First-principles data

ωB97X-D3(BJ) run on gas-phase abstraction Al(CH3CH(CH3)O)(CH3)2 + F → Al(CH3CH(CH3)O)(CH2)(CH3) + HF finished: reaction entropy at 298 K and 1 bar = 12.0 J/(mol K), zero-point contribution to the reaction enthalpy = -8.6 kJ/mol
ωB97X-D3(BJ) run on Al(CH3CH(CH3)O)(CH3)2(g) + HI(g) → Al(CH3CH(CH3)O)(CH3)I(g) + CH4(g) finished: reaction entropy at 298 K and 1 bar = -21.7 J/(mol K), zero-point contribution to the reaction enthalpy = 13.6 kJ/mol
ωB97X-D3(BJ) run on gas-phase abstraction pathway from Ta(CH3)3Cl2 + NH2 to Ta(CH2)(CH3)2Cl2 + NH3 finished: reaction entropy at 298 K and 1 bar = 14.5 J/(mol K), zero-point contribution to the reaction enthalpy = 5.4 kJ/mol